Calculations on an O vacancy with added 2 H near the interface of amorphous SiO₂ on amorphous InGaZnO₄ (model 2) (0.5 Å into the amorphous InGaZnO4 from interface 2) with HISS (remark: one site in one model; the defect moves or rebonds away from this site; a lower structure may be missing; a nearby site is lower; a lower state of another sort isn't counted; not checked against measurements) yield a total detachment energy of 2 H to free atoms at unchanged charge state +2 of 4.75 eV and an energy required to remove 2 H as free atoms, with EF at the CBM of amorphous InGaZnO₄ of 4.75 eV.
Calculations on an O vacancy with added 2 H near the interface of amorphous Al2O3 on amorphous InGaZn4O7 (2.2 Å into the amorphous InGaZn4O7 from interface 1) with HSE (remark: one site in one model; a lower structure may be missing; not checked against measurements) yield a total detachment energy of 2 H to free atoms at unchanged charge state +2 of 5.96 eV.
Calculations on V_O with 2 added H near the a-Al₂O₃/a-InGa₃Zn₂O₈ interface (1.2 Å into the amorphous Al2O3 from interface 1) with HSE (remark: one site in one model; includes a wider rearrangement of the stack; not checked against measurements) yield a total detachment energy of 2 H to free atoms at unchanged charge state +1 of 4.12 eV and a total detachment energy of 2 H to free atoms at unchanged charge state 0 of 4.08 eV.
With r²SCAN, we obtain for V_O with 2 added H near the a-Al₂O₃/a-InGaZnO₄ interface (1.2 Å into the amorphous Al2O3 from interface 1) (remark: one site in one model; includes a wider rearrangement of the stack; not checked against measurements) a total detachment energy of 2 H to free atoms at unchanged charge state 0 of 3.24 eV.